{"formula": "Y11Mn12C18", "sg": "I-43m", "xc": "r2SCAN meta-GGA", "volume [Å3/atom]": 13.1}
{"formula": "CrPS3", "sg": "Pnma, orthorhombic", "xc": "r2SCAN+rVV10", "volume [Å3/atom]": 19.5}
{"formula": "AcNiOsO6", "sg": "P312, trigonal", "xc": "r2SCAN+U", "volume [Å3/atom]": 13.8}
{"formula": "CaCo2AsP", "sg": "I4mm, tetragonal", "xc": "r2SCAN meta-GGA", "volume [Å3/atom]": 15.1}
{"formula": "V12CuGe3", "sg": "Pmmm", "xc": "r2SCAN meta-GGA", "volume [Å3/atom]": 13.3}
{"formula": "V3WCr2", "sg": "P4/mmm, tetragonal", "xc": "r2SCAN meta-GGA", "volume [Å3/atom]": 13.3}
{"formula": "Tb3Ni6Ga2", "sg": "Im-3m, cubic", "xc": "r2SCAN meta-GGA", "volume [Å3/atom]": 15.7}
{"formula": "Y2PdPt9", "sg": "P4/mmm", "xc": "r2SCAN meta-GGA", "volume [Å3/atom]": 16.5}
{"formula": "C16H28N6O18P4Zn2", "sg": "P-1, triclinic", "xc": "r2SCAN+rVV10", "volume [Å3/atom]": 9.2}
{"formula": "Pt2AuIn4", "sg": "R-3m, rhombohedral", "xc": "r2SCAN meta-GGA", "volume [Å3/atom]": 21.7}
{"formula": "NaCa2YBr8", "sg": "P2/m, monoclinic", "xc": "r2SCAN+rVV10", "volume [Å3/atom]": 31.7}
{"formula": "Sr2YbReO6", "sg": "Fm-3m, cubic", "xc": "r2SCAN meta-GGA", "volume [Å3/atom]": 13.8}
{"formula": "C6H5F", "sg": "P4_32_12, tetragonal", "xc": "r2SCAN+rVV10", "volume [Å3/atom]": 9.5}
{"formula": "Sc10Sn3Bi3", "sg": "P-62m, hexagonal", "xc": "r2SCAN meta-GGA", "volume [Å3/atom]": 23.9}
{"formula": "DyMn4Al8", "sg": "I4/mmm", "xc": "r2SCAN meta-GGA", "volume [Å3/atom]": 15.4}
{"formula": "CaNi5As3", "sg": "Cmcm, orthorhombic", "xc": "r2SCAN meta-GGA", "volume [Å3/atom]": 14.5}